Calculated properties

[r²SCAN] intermetallic HfPd9Sn2 (P4/mmm), point defect Al_Sn, 1 in 4: unit cell dimension a = 3.980 angstrom, c = 11.89 angstrom, ⟨d_NN⟩ (dopant site, 12-fold coordination) = 2.784 angstrom, change in cell volume per atom = -1.533 %
[r2SCAN+D3(BJ)] ordered Sb2S0.5Te2.5 (Pm), point defect Bi_Te (site 5 of 5), 5% Bi: unit cell dimension a = 7.381 angstrom, lattice parameter b = 4.219 angstrom, c = 10.46 angstrom, ⟨d_NN⟩ (dopant site, 6-fold coordination) = 3.148 angstrom, change in cell volume per atom = 0.743 %
[GGA-PBEsol] intermetallic MgScZr2, (110)-oriented film, about 9 Å thick: unit cell dimension a = 4.450 angstrom, lattice parameter b = 9.059 angstrom, average nearest-neighbor distance = 3.022 angstrom, geometric thickness (center to center of the outermost atoms) = 6.872 angstrom
[r²SCAN] ordered Sr0.25Ca0.75O (Pm-3m), point defect K_Sr, 1 in 4: unit cell dimension a = 4.901 angstrom, ⟨d_NN⟩ (dopant site, 6-fold coordination) = 2.515 angstrom, change in cell volume per atom = 0.004 %
[r²SCAN] half-Heusler HfRhAs: unit cell dimension a = 6.037 angstrom, calculated density = 10.76 g/cc, average nearest-neighbor distance = 2.614 angstrom, average distance between Rh and its 8 nearest neighbours = 2.614 angstrom
[r²SCAN] strontium platinum gold germanide Sr2Pt3AuGe4 (P-4m2): unit cell dimension a = 4.469 angstrom, c = 10.06 angstrom
[r²SCAN] BaMnP2S8 (P-3), point defect As_P, 1 in 6: unit cell dimension a = 5.902 angstrom, c = 8.676 angstrom, ⟨d_NN⟩ (dopant site, 4-fold coordination) = 2.192 angstrom, change in cell volume per atom = 0.799 %
[r²SCAN] intermetallic MnFeGa2 (P4/mmm): unit cell dimension a = 3.752 angstrom, c = 3.836 angstrom